{"compound": "zinc titanium nitride (ZnTiN2)", "space_group": "I-42d, #122", "method": "r2SCAN", "strongest infrared line [cm-1]": 599, "strongest infrared line's intensity [km/mol]": 3140, "total infrared intensity [km/mol]": 5836, "highest polar longitudinal frequency [cm-1]": 818}
{"compound": "CaGe(BO3)2", "space_group": "R-3, #148", "method": "r2SCAN", "strongest infrared line [cm-1]": 1246, "strongest infrared line's intensity [km/mol]": 5186, "total infrared intensity [km/mol]": 8461, "highest polar longitudinal frequency [cm-1]": 1413}
{"compound": "Ca5FeO6", "space_group": "C2/m, #12", "method": "r2SCAN+U and HSE06", "strongest infrared line [cm-1]": 276, "strongest infrared line's intensity [km/mol]": 2000, "total infrared intensity [km/mol]": 8246, "highest polar longitudinal frequency [cm-1]": 602}
{"compound": "CuScS2", "space_group": "P3m1", "method": "r2SCAN", "strongest infrared line [cm-1]": 238, "strongest infrared line's intensity [km/mol]": 1523, "total infrared intensity [km/mol]": 2107, "highest polar longitudinal frequency [cm-1]": 395}
{"compound": "Ca2AgSbS4", "space_group": "Fmm2, #42", "method": "r2SCAN", "strongest infrared line [cm-1]": 254, "strongest infrared line's intensity [km/mol]": 678, "total infrared intensity [km/mol]": 4020, "highest polar longitudinal frequency [cm-1]": 324}
{"compound": "Cd4Te3S", "space_group": "Pmm2, #25", "method": "r2SCAN+rVV10 and r2SCAN", "strongest infrared line [cm-1]": 259, "strongest infrared line's intensity [km/mol]": 249, "total infrared intensity [km/mol]": 1480, "highest polar longitudinal frequency [cm-1]": 274}
{"compound": "BaCu(SeO3)2", "space_group": "C2/c", "method": "r2SCAN and HSE06", "strongest infrared line [cm-1]": 661, "strongest infrared line's intensity [km/mol]": 1787, "total infrared intensity [km/mol]": 4929, "highest polar longitudinal frequency [cm-1]": 846}
{"compound": "VFe4AlSi2", "space_group": "R-3m, #166", "method": "r2SCAN", "strongest infrared line [cm-1]": 294, "strongest infrared line's intensity [km/mol]": 4838, "total infrared intensity [km/mol]": 13556, "highest polar longitudinal frequency [cm-1]": 455}